First-principles data

Task: estimate the r²SCAN result for Zr2Co2In [P4/mbm].
Answer: formation energy -0.35 eV per atom

Task: estimate the r²SCAN result for Co2Al3 [I4/mmm].
Answer: formation energy -0.46 eV per atom

Q: What does r²SCAN give for Dy2FeCo3 [R-3m]?
A: The formation energy is -0.13 eV per atom.

Task: estimate the r²SCAN result for a (0001) slab of α-gallium oxide [R-3c].
Answer: ionization potential 7.01 eV

Task: estimate the r²SCAN+rVV10 result for the (011) surface of ZnSO4·H2O [C2/c].
Answer: surface energy 0.54 J/m²

Task: estimate the r²SCAN result for Li4(OH)3Br [P2_1/m].
Answer: net magnetic moment 0.00 μB per atom

Task: estimate the r²SCAN result for CaTh4Pd15 [P4/mmm].
Answer: net magnetic moment 0.00 μB per atom

Q: What does HSE06 with spin-orbit coupling give for Ag2ZnSnTe4 [I-4]?
A: The band gap by HSE06 with spin-orbit coupling is 0.65 eV and the inversion energy by HSE06 (negative if inverted) is 0.65 eV.

Q: What does HSE give for β-Si3N4 [P63/m]?
A: The theoretical least direct gap is 6.00 eV.
In experiments on Si3N4 (c (cubic), Fd-3m), the band gap is 4.8 eV.

Task: estimate the r²SCAN result for Na6TeO6 (sodium orthotellurate) [P2_1/c].
Answer: density 3.58 g/cm³, energy above competing phases 43 meV/atom and cohesive energy 3.59 eV/atom

Task: estimate the r²SCAN result for Li8Ti4O11 [P1].
Answer: shear modulus 69 GPa and Young's modulus 169 GPa

Q: What does r²SCAN give for KIrO3 [Pm-3m]?
A: The theoretical band gap is 0.00 eV.

Task: estimate the HSE result for Y2Se3 (yttrium(III) selenide) [Fddd].
Answer: theoretical least direct gap 2.12 eV

Q: What does r²SCAN give for MnGa4O8 [C2/m]?
A: The theoretical band gap is 2.16 eV.

Q: What does r²SCAN+rVV10 give for the (40-3) surface of β-TeI [C2/m]?
A: The surface energy is 0.15 J/m².

Q: What does r²SCAN give for Fe2Ni3 [C2/m]?
A: The net magnetic moment is 1.59 μB per atom.
Experiment gives Fe0.4Ni0.6 (alloy, Fm-3m) a saturation moment per atom of 1.45 μB.

Task: estimate the r²SCAN result for cubic cobalt hexafluorozirconate [Fm-3m].
Answer: largest atomic moment 2.64 μB and magnetisation 0.00 T

Task: estimate the r²SCAN result for Ni15Cu4Ga [P4/mmm].
Answer: bulk modulus 205 GPa

Task: estimate the HSE result for TaVO4 [I4_1md].
Answer: theoretical band gap 2.80 eV

Q: What does r²SCAN+rVV10 give for a (0001) slab of Li5Hf3Se8 [R-3m]?
A: The surface energy is 0.52 J/m².

Q: What does AFQMC on cohesion (against r²SCAN) give for MgAl2SiN4 [I-42m]?
A: The correction by AFQMC to the cohesive energy is 0.01 eV per atom.

Task: estimate the PBEsol+U+V result for ordered Ba0.5Sr0.5Fe2O4 [P-31m] (element: Fe).
Answer: mean U by linear response 6.28 eV, mean V to the ligands by linear response 1.50 eV and d share of the valence-band top by PBEsol+U+V 13 %

Task: estimate the r²SCAN result for Mn3Fe2Ge3 [P6_3/mcm].
Answer: magnetisation μ0M in r2SCAN 1.55 T

Q: What does derived from r²SCAN and from AFQMC on cohesion (with the RPA's size correction) give for Si(CN2)2 (silicon dicarbodiimide) [Pn-3m]?
A: The cohesive energy by AFQMC per volume is 0.2727 eV/Å³.

Q: What does r²SCAN+U give for Mn3OF5 [C2/m]?
A: The density is 4.08 g/cm³ and the energy above competing phases is 21 meV/atom.

Q: What does r²SCAN give for chalcopyrite MgSnAs2?
A: The bulk modulus is 53 GPa.

Task: estimate the r²SCAN+U result for orthorhombic nickel arsenate.
Answer: shear modulus 76.4 GPa and Young's modulus 196 GPa

Task: estimate the PBEsol+DMFT at 600 K with a fixed double counting, paramagnetic result for Ti2ZnGa [P4/mmm].
Answer: paramagnet's gap by DMFT 0.0 eV, mass enhancement by DMFT 1.46, electronic heat capacity coefficient γ by DMFT, per formula unit 13.4 mJ/(mol K²), largest instantaneous local moment along one axis by DMFT 1.70 μB and paramagnet's largest lasting local moment along one axis by DMFT 0.39 μB

Task: estimate the r²SCAN result for a (131) slab of FeSiB [Cmcm].
Answer: work function 4.58 eV

Q: What does AFQMC on the volume (with the RPA's size correction) give for BaMg2O3 [Cmc2_1]?
A: The volume by AFQMC is 15.16 Å³ per atom, the correction by AFQMC to the volume is 0.5 % and the bulk modulus by AFQMC is 87.1 GPa.

Q: What does r²SCAN+DMFT at 600 K give for MgMo2O4 [Fd-3m]?
A: The magnetic ions' share of the states at the poorer edge of that gap is 0.00 %.

Task: estimate the the relaxation of a second structure type (r²SCAN+rVV10) result for AcOF [F-43m].
Answer: theoretical change of the functional's gap to the PbFCl-type form -1.51 eV and change of volume to the PbFCl-type form -10.3 %